Crystal; Symmetry; Method; Result
CaPt2Al9; I41/amd; r2SCAN meta-GGA; "avg. Bader charge (Ca) 1.36 e; avg. Bader charge (Pt) -4.25 e; avg. Bader charge (Al) 0.79 e"
C10H6Br2Cl2CuF2N2; P21/c; r2SCAN+rVV10; avg. Bader charge (F) -0.69 e
Y3CuIn5; P-62m; r2SCAN meta-GGA; "avg. Bader charge (Y) 1.56 e; avg. Bader charge (Cu) -0.79 e; avg. Bader charge (In) -0.78 e"
BaMgTe2; Pnma; r2SCAN+rVV10; "avg. Bader charge (Ba) 1.42 e; avg. Bader charge (Mg) 1.62 e; avg. Bader charge (Te) -1.52 e"
La3 N3 Pt2 Si2; No. 139; r2SCAN meta-GGA; "avg. Bader charge (La) 1.75 e; avg. Bader charge (Pt) -1.34 e; avg. Bader charge (Si) 1.74 e; avg. Bader charge (N) -2.02 e"
copper(II) tantalate; No. 71; r2SCAN+U; "avg. Bader charge (Cu) 1.24 e; avg. Bader charge (Ta) 3.07 e; avg. Bader charge (O) -1.23 e"
Er1 Mn1 Ni4; No. 216; r2SCAN meta-GGA; "avg. Bader charge (Er) 1.48 e; avg. Bader charge (Mn) 0.55 e; avg. Bader charge (Ni) -0.51 e"
Fe1 Mg1 Y1; No. 12; r2SCAN meta-GGA; "avg. Bader charge (Y) 1.33 e; avg. Bader charge (Mg) 0.52 e; avg. Bader charge (Fe) -1.85 e"
Y2Al3Si2; C2/m; r2SCAN meta-GGA; "avg. Bader charge (Y) 1.48 e; avg. Bader charge (Al) 0.27 e; avg. Bader charge (Si) -1.89 e"
B1 H6 K1 N2; No. 4; r2SCAN+rVV10; "avg. Bader charge (K) 0.86 e; avg. Bader charge (B) 1.94 e; avg. Bader charge (N) -0.94 e; avg. Bader charge (H) -0.15 e"
Ba2 In1 Ir2; No. 15; r2SCAN meta-GGA; "avg. Bader charge (Ba) 1.18 e; avg. Bader charge (Ir) -1.24 e; avg. Bader charge (In) 0.13 e"
Ca3 Pd2 Sb2; No. 57; r2SCAN meta-GGA; "avg. Bader charge (Ca) 1.38 e; avg. Bader charge (Pd) -0.93 e; avg. Bader charge (Sb) -1.14 e"
Ba4 Bi1 N1 Sb1; No. 107; r2SCAN+rVV10; "avg. Bader charge (Ba) 1.28 e; avg. Bader charge (Bi) -1.76 e; avg. Bader charge (Sb) -1.84 e; avg. Bader charge (N) -1.54 e"
EuCuCmTe₃; No. 63; r2SCAN+rVV10; "avg. Bader charge (Eu) 1.42 e; avg. Bader charge (Cu) 0.14 e; mean net Bader charge per curium atom 1.60 e; avg. Bader charge (Te) -1.05 e"
Mn1 O6 Sn1 Te1; No. 150; r2SCAN+U; "avg. Bader charge (Mn) 1.62 e; avg. Bader charge (Sn) 2.60 e; avg. Bader charge (Te) 3.44 e; avg. Bader charge (O) -1.28 e"
Ga5 Pd5 Y2; No. 47; r2SCAN meta-GGA; "avg. Bader charge (Y) 1.77 e; avg. Bader charge (Pd) -0.78 e; avg. Bader charge (Ga) 0.08 e"
Br6 Ir1 Rh1; No. 5; r2SCAN+rVV10; "avg. Bader charge (Rh) 0.70 e; avg. Bader charge (Ir) 0.69 e; avg. Bader charge (Br) -0.23 e"
Ca3 Ni1 Zn1; No. 12; r2SCAN meta-GGA; "avg. Bader charge (Ca) 1.21 e; avg. Bader charge (Ni) -2.01 e; avg. Bader charge (Zn) -1.63 e"
Zr2ZnAl; I4/mmm; r2SCAN meta-GGA; "avg. Bader charge (Zr) 0.89 e; avg. Bader charge (Zn) -0.97 e; avg. Bader charge (Al) -0.81 e"
Ca2 Ga4 Ni3 Rh1; No. 115; r2SCAN meta-GGA; "avg. Bader charge (Ca) 1.41 e; avg. Bader charge (Ni) -0.63 e; avg. Bader charge (Rh) -0.90 e; avg. Bader charge (Ga) -0.01 e"
In3 S6 Sc1; No. 146; r2SCAN meta-GGA; "avg. Bader charge (Sc) 1.90 e; avg. Bader charge (In) 1.47 e; avg. Bader charge (S) -1.05 e"
Er5Si4; P21/c; r2SCAN meta-GGA; "avg. Bader charge (Er) 1.46 e; avg. Bader charge (Si) -1.83 e"
Ba1 F6 Mn1 Sn1; No. 143; r2SCAN+U; "avg. Bader charge (Ba) 1.74 e; avg. Bader charge (Mn) 1.63 e; avg. Bader charge (Sn) 1.61 e; avg. Bader charge (F) -0.83 e"
Fe3Pt12Al; P4/mmm; r2SCAN meta-GGA; "avg. Bader charge (Fe) 1.05 e; avg. Bader charge (Pt) -0.44 e; avg. Bader charge (Al) 2.18 e"